First-principles data

When HgPoI (space group C2/m, monoclinic) is calculated with r2SCAN shifted to the HSE06 gap + SOC, the computed blueshift of the absorption onset from the bandgap is 0.20 eV, the photon energy hν at the 10 per micron onset of direct absorption is 1.22 eV, the direct contribution to the absorption coefficient at 589 nm is 33 per μm and the maximum theoretical PV efficiency for a 0.5-micrometer-thick absorber (direct absorption only) is 18.7 %.